Computed values

Task: estimate the SevenNet-0 (machine-learned potential) result for Au3Zn (P-6m2).
Answer: c44 16.16 GPa, isotropic Poisson ratio (VRH) 0.452, longitudinal wave velocity of the polycrystalline aggregate 3.011 km s⁻¹, shear sound speed (polycrystalline) 0.894 km s⁻¹ and Debye characteristic temperature from elastic data 116.7 K

Q: What does EAM (force field) give for intermetallic Fe₂Co₃Pd (P3m1)?
A: The c44 is 46.24 GPa and the isotropic Poisson ratio (VRH) is 0.361.

Q: What does PET-OMat-S (machine-learned potential) give for CaB2C2 (I4/mcm)?
A: The c44 is 48.11 GPa, the isotropic Poisson ratio (VRH) is 0.223, the longitudinal wave velocity of the polycrystalline aggregate is 9.563 km s⁻¹, the shear sound speed (polycrystalline) is 5.708 km s⁻¹ and the Debye characteristic temperature from elastic data is 853.6 K.

Q: What does PBEsol give for CdZnGe₂As₄ (I4̄)?
A: The c44 is 44.11 GPa, the isotropic Poisson ratio (VRH) is 0.278, the longitudinal wave velocity of the polycrystalline aggregate is 4.452 km s⁻¹, the shear sound speed (polycrystalline) is 2.469 km s⁻¹ and the Debye characteristic temperature from elastic data is 285.3 K.

Task: estimate the optB88-vdW result for Ba₂Ca₂P₂O (I4/mmm).
Answer: c44 25.46 GPa, isotropic Poisson ratio (VRH) 0.226, longitudinal wave velocity of the polycrystalline aggregate 5.036 km s⁻¹, shear sound speed (polycrystalline) 2.997 km s⁻¹ and Debye characteristic temperature from elastic data 334.2 K

Q: What does SevenNet-l3i5 (machine-learned potential) give for SrRuOsO6 (P312)?
A: The c44 is 28.37 GPa, the isotropic Poisson ratio (VRH) is 0.344, the longitudinal wave velocity of the polycrystalline aggregate is 4.509 km s⁻¹, the shear sound speed (polycrystalline) is 2.201 km s⁻¹ and the Debye characteristic temperature from elastic data is 303.9 K.

Task: estimate the PET-OMAD-S (machine-learned potential) result for TiNb7 (I4/mmm).
Answer: c44 12.07 GPa, isotropic Poisson ratio (VRH) 0.437, longitudinal wave velocity of the polycrystalline aggregate 4.441 km s⁻¹, shear sound speed (polycrystalline) 1.489 km s⁻¹ and Debye characteristic temperature from elastic data 194.7 K

Task: estimate the SevenNet-l3i5 (machine-learned potential) result for niobium chromium gallium carbide (NbCrGaC) (P6₃mc).
Answer: c44 64.71 GPa, isotropic Poisson ratio (VRH) 0.343, longitudinal wave velocity of the polycrystalline aggregate 5.885 km s⁻¹, shear sound speed (polycrystalline) 2.880 km s⁻¹ and Debye characteristic temperature from elastic data 407.6 K

Q: What does PBEsol give for cesium rubidium telluride (CsRbTe) (P4/nmm)?
A: The c44 is 4.48 GPa, the isotropic Poisson ratio (VRH) is 0.321, the longitudinal wave velocity of the polycrystalline aggregate is 2.278 km s⁻¹, the shear sound speed (polycrystalline) is 1.169 km s⁻¹ and the Debye characteristic temperature from elastic data is 103.7 K.

Q: What does MACE-MPA-0 (machine-learned potential) give for BaSrZnAl (R3m) (remark: doubtful: it relaxed to a cell whose proportions differ from the given one's by over 8%)?
A: The c44 is 5.61 GPa, the isotropic Poisson ratio (VRH) is 0.259, the longitudinal wave velocity of the polycrystalline aggregate is 2.745 km s⁻¹, the shear sound speed (polycrystalline) is 1.565 km s⁻¹ and the Debye characteristic temperature from elastic data is 153.2 K.

Task: estimate the PET-OMat-S (machine-learned potential) result for Cd₅SSeTe₃ (R3m).
Answer: c44 12.18 GPa, isotropic Poisson ratio (VRH) 0.336, longitudinal wave velocity of the polycrystalline aggregate 3.279 km s⁻¹, shear sound speed (polycrystalline) 1.629 km s⁻¹ and Debye characteristic temperature from elastic data 169.8 K

Q: What does SevenNet-l3i5 (machine-learned potential) give for silver zinc aluminum selenide (AgZn₂AlSe₄) (I4̄2m)?
A: The c44 is 24.86 GPa, the isotropic Poisson ratio (VRH) is 0.347, the longitudinal wave velocity of the polycrystalline aggregate is 3.981 km s⁻¹, the shear sound speed (polycrystalline) is 1.927 km s⁻¹ and the Debye characteristic temperature from elastic data is 222.2 K.

Task: estimate the MACE-MPA-0 (machine-learned potential) result for intermetallic Fe₆Co (I4/mmm).
Answer: c44 137.0 GPa, isotropic Poisson ratio (VRH) 0.294, longitudinal wave velocity of the polycrystalline aggregate 6.702 km s⁻¹, shear sound speed (polycrystalline) 3.623 km s⁻¹ and Debye characteristic temperature from elastic data 528.6 K

Q: What does r²SCAN give for Cd4ZnO5 (R3m)?
A: The c44 is 12.52 GPa, the isotropic Poisson ratio (VRH) is 0.426, the longitudinal wave velocity of the polycrystalline aggregate is 4.559 km s⁻¹, the shear sound speed (polycrystalline) is 1.635 km s⁻¹ and the Debye characteristic temperature from elastic data is 222.5 K.

Task: estimate the PET-OMat-S (machine-learned potential) result for intermetallic RhPt₂Al₄ (R3̄m).
Answer: c44 80.68 GPa, isotropic Poisson ratio (VRH) 0.280, longitudinal wave velocity of the polycrystalline aggregate 5.377 km s⁻¹, shear sound speed (polycrystalline) 2.974 km s⁻¹ and Debye characteristic temperature from elastic data 396.4 K

Task: estimate the MACE-MPA-0 (machine-learned potential) result for intermetallic CrRu₂Zn (P4/mmm).
Answer: c44 128.9 GPa and isotropic Poisson ratio (VRH) 0.310